DFT results

| crystal | space group | case | functional | theoretical smallest direct gap [eV] |
|---|---|---|---|---|
| Ga3NPSb(010) surface | #8 | 7.5 Å slab | HISS | 2.327 |